Simulation summary

Crystal & System & Functional & Volume per atom [Å3/atom] \\
\hline
NiAs-type titanium arsenide & at 6 GPa & optB88-vdW & 17 \\